{"formula": "quartz (SiO2)", "sg": "P3221, trigonal", "case": "N-on-O substitution paired with a P-on-Si substitution, charge +1, spin 1/2, about C1 symmetry, nucleus: O with 1 P at 1.53 Å and 1 Si at 1.68 Å, 2.53 Å from the atom with the most spin", "xc": "hybrid DFT (HSE06)", "¹⁷O HFC principal value A_ii (lowest in magnitude) [MHz]": 3.48, "¹⁷O principal hyperfine coupling constant (middle by magnitude) [MHz]": 3.74, "largest-magnitude principal value of the ¹⁷O hyperfine tensor [MHz]": -17.5, "core contribution to the ¹⁷O Fermi contact term [MHz]": 5.39}
{"formula": "monoclinic HfO2", "sg": "P21/c, monoclinic", "case": "Y-on-Hf substitution, charge +1, spin 1, about C1 symmetry, nucleus: O with 3 Hf at 2.09 to 2.25 Å and 1 O at 2.38 Å, 3.87 Å from the atom with the most spin", "xc": "hybrid DFT (HSE06)", "remark": "a lower, rearranged state exists", "¹⁷O HFC principal value A_ii (lowest in magnitude) [MHz]": 11.4, "¹⁷O principal hyperfine coupling constant (middle by magnitude) [MHz]": 11.9, "largest-magnitude principal value of the ¹⁷O hyperfine tensor [MHz]": -97.6, "core contribution to the ¹⁷O Fermi contact term [MHz]": 31.2}